- GaMo4Se8 (Imm2, no. 44): r²SCAN m*h,a 2.8 m₀, effective mass of holes in the b direction 5.2 m₀, hole effective mass along the c axis 10 m₀
- Pd2RhSe6 (C2/m, no. 12): r2SCAN+rVV10 R at λ = 450 nm 52 %, R at λ = 550 nm 53 %, R at λ = 633 nm 52 %, R at λ = 650 nm 52 %
- MgSb (Pnma): HSE calculated band gap Eg 0.0 eV
- BaSr2In (P4mm, no. 99): r²SCAN second-order elastic constant C11 31.8 GPa, second-order elastic constant C12 5.8 GPa, second-order elastic constant C13 10.5 GPa, second-order elastic constant C33 26.9 GPa, second-order elastic constant C44 12.0 GPa, second-order elastic constant C66 12.1 GPa
- Rb2BaMo2O8 (R-3m, no. 166): r²SCAN energy separation ΔE to the next valence band 0.02 eV
- LaZrNi2P2 (P-3m1, no. 164): r²SCAN Zr quadrupolar coupling constant CQ (absolute value) 2.21 MHz, highest nuclear quadrupole resonance frequency of zirconium 0.664 MHz, EFG tensor eigenvalue Vzz for Ni 2.99 ×10²¹ V/m², Ni quadrupolar asymmetry parameter ηQ 0.00, Ni quadrupolar coupling constant CQ (absolute value) 11.7 MHz, highest nuclear quadrupole resonance frequency of nickel 5.86 MHz
- SrRh3Cu2 (P6/mmm, no. 191): r²SCAN average volume of strontium atoms by Bader partitioning 16.9 Å^3, average volume of rhodium atoms by Bader partitioning 19.0 Å^3, average volume of copper atoms by Bader partitioning 13.1 Å^3
- La4CuAl (P21/m, no. 11): r²SCAN small-sphere absorption in water over the 400–700 nm range 18 μm²/μm³, small-sphere absorption in water over the 700–1350 nm range 3.8 μm²/μm³